Computed values

| Formula | Symmetry | Case | Theory | Remark | Result |
|---|---|---|---|---|---|
| WGeAs (110) | No. 12 | film thickness 12.1 Å | LDA | doubtful: it includes the strain energy of another functional's geometry | surface energy per unit area 1.78 J/m^2 |
| LuPdSn | No. 157 | Y incorporated on the Lu sublattice, sublattice concentration 1/9 | PBEsol | - | substitution energy E_sub -0.20 eV |
| Pd3Cu7 | No. 12 | - | MEAM (force field) | - | lowest zone-center optical phonon frequency (negative if imaginary) 82.81 cm⁻¹ |
| Hf5N4 (100) | No. 87 | film thickness 10.6 Å | BLYP | doubtful: it includes the strain energy of another functional's geometry | surface energy per unit area 1.76 J/m^2 |
| GaGe2Sb | No. 122 | - | r2SCAN | - | volume 26.0 A^3/atom |
| V5Si | No. 65 | - | PET-OMat-S (machine-learned potential) | - | volume 13.2 A^3/atom |
| Zr3RuZn2 | No. 164 | Au incorporated on the Zn sublattice, sublattice concentration 1/12 | PET-OMat-S (machine-learned potential) | - | substitution energy E_sub -0.39 eV |
| hcp Ag | - | substitutional Pb, sublattice concentration 1/36 | r2SCAN | - | D(E) averaged from about 0.4 eV below to about 0.4 eV above EF 0.250 states/eV per atom |